m-hafnium oxide, complex formed by a vacant oxygen site and hafnium-site indium (VO–InHf), charge -2, spin 1/2, on the O site with 3 Hf at a mean 2.08 Å, about C1 symmetry, nucleus: Hf with 7 O at 2.05 to 2.23 Å, 3.42 Å from the atom with the most spin | HSE06 (remark: hardly checked against measurements for such a metal; the orbital term is left out, and may be large; the isotropic part lacks core polarization) | isotropic hyperfine coupling constant of ¹⁷⁷Hf 21.9 MHz | ¹⁷⁷Hf anisotropic hyperfine parameter b (A∥ = a + 2b) -0.66 MHz
HfZrO4 [Pc], Si on Hf's site, polar orthorhombic phase, Hf and Zr in alternate (001) planes, charge +1, spin 1/2, about C1 symmetry, nucleus: Hf with 7 O at 2.04 to 2.22 Å, 2.04 Å from the atom with the most spin | DD-PBE0 on HSE06 geometries (remark: the isotropic part lacks core polarization) | isotropic hyperfine coupling constant of ¹⁷⁷Hf -25.6 MHz | ¹⁷⁷Hf anisotropic hyperfine parameter b (A∥ = a + 2b) 0.56 MHz
HfSiO4 [I41/amd], vacancy of O next to a vacancy of Si, charge -1, spin 1/2, about C1 symmetry, nucleus: Hf with 8 O at 1.99 to 2.41 Å, 2.13 Å from the atom with the most spin | r²SCAN on HSE06 geometries (remark: this charge is never the stable one; the isotropic part lacks core polarization) | isotropic hyperfine coupling constant of ¹⁷⁷Hf -0.64 MHz | ¹⁷⁷Hf anisotropic hyperfine parameter b (A∥ = a + 2b) 1.41 MHz